layered perovskite Sr2RuO4 [I4/mmm], (100) surface, 5.7 Å film
functional: r2SCAN meta-GGA
mean distance to the nearest neighbour: 2.132 Å
distance between the film's outermost nuclei: 4.143 Å
shortest distance between two atoms: 1.915 Å

Nb2Pd(100) surface [#69], 9.0 Å thin film
functional: r2SCAN meta-GGA
mean distance to the nearest neighbour: 2.735 Å
distance between the film's outermost nuclei: 7.225 Å
shortest distance between two atoms: 2.722 Å

TiAl3 [#139], vanadium substituting for Ti (site 1 of 2), 12.5% V-doped
functional: OFR2
density of states within about 0.4 eV of the Fermi level: 0.391 states/eV per atom

Sn5Te7 [P-3m1], In substituting for Sn (site 2 of 3), 1 in 15
functional: DFT-LDA
density of states within about 0.4 eV of the Fermi level: 0.497 states/eV per atom

Ga8P5Sb3 [#6], neutral Ga on the P site (Ga(P)) (site 4 of 5), relative to the pure elements, supercell of 32 atoms
functional: r2SCAN+rVV10+SOC
remark: doubtful: it includes the strain energy of another functional's geometry
formation energy: 1.94 eV

Rb2PdH6 [Fm-3m], neutral H vacancy, 36-atom cell, from the pure elements
functional: r2SCAN meta-GGA
formation energy: 0.96 eV

Fe3Co2Pd [#123]
functional: MACE-MPA-0 (machine-learned potential)
bulk modulus: 180 GPa

Zr2Ta2Rh(110) surface [#139], 4.7 Å thin film
functional: r2SCAN+D3(BJ)+SOC
density of states within about 0.2 eV of the Fermi level: 1.233 states/eV per atom

MgHf2O5(001) surface [#63], 15.5 Å thin film
functional: r2SCAN+rVV10
ionization energy: 5.66 eV

ZrPdGe [Pnma], (001) surface, 7.7 Å film
functional: r2SCAN meta-GGA
mean distance to the nearest neighbour: 2.618 Å
distance between the film's outermost nuclei: 6.241 Å
shortest distance between two atoms: 2.536 Å

Lu2TiO5(001) surface [#63], 10.3 Å thin film
functional: HSE06 hybrid DFT
ionization energy: 5.43 eV

BaSnO3 [#140], N substituting for O (N(O)) (site 2 of 2), site fraction 1/18
functional: DFT-LDA
calculated gap between filled and empty levels: 0.000 eV

Mg5Bi [P-62m]
functional: PET-OMat-S (machine-learned potential)
formation energy: -0.02 eV/atom

Cd3S2Se [#43]
functional: SevenNet-l3i5 (machine-learned potential)
volume: 27.4 Å³/atom

Sc3Rh4Cu(10-10) surface [#166], 5.1 Å thin film
functional: DFT (PBEsol)
work function: 3.85 eV

ScAsS(100) surface [#129], 7.3 Å thin film
functional: r2SCAN meta-GGA
calculated band gap: 0.74 eV

WCo2Ni [#123], Ag substituting for Ni (Ag(Ni)), site fraction 1/8
functional: optB86b-vdW
remark: doubtful: the average over energy may be far from the value at the Fermi level itself, and can even change the other way
density of states within about 0.4 eV of the Fermi level: 0.930 states/eV per atom

CrWN2 [#8], H substituting for N (H(N)) (site 2 of 2), site fraction 1/16
functional: HSE06 hybrid DFT
remark: doubtful: the cell isn't fully relaxed
density of states within about 0.4 eV of the Fermi level: 0.092 states/eV per atom
net spin moment of the cell: 0.000 μB
largest spin moment on one atom: 3.152 μB

Sr2RhCoSi2 [#115]
functional: DFT (PBEsol)
bulk modulus: 39 GPa

Sr2Ag2In(100) surface [#127], 8.1 Å thin film
functional: PET-MAD-S 1.6 (machine-learned potential)
surface energy: 0.65 J/m2

Ba2Ca7 [P-31m]
functional: WC
density of states within about 0.4 eV of the Fermi level: 1.239 states/eV per atom

NbAu2 [#191], Ag substituting for Nb (Ag(Nb)), site fraction 1/9
functional: r2SCAN meta-GGA
remark: doubtful
substitution energy: 1.22 eV

ZrIrSn [#190], Al substituting for Sn (Al(Sn)), site fraction 1/12
functional: r2SCAN meta-GGA
substitution energy: -0.54 eV

CdI2, Te substituting for I (Te(I)) in a sheet, site fraction 1/24
functional: r2SCAN meta-GGA
lattice constant a: 4.273 Å
height between the outermost atoms: 3.585 Å
mean distance from the doped site to its 3 nearest neighbours: 2.916 Å
change in area per atom: -0.656 %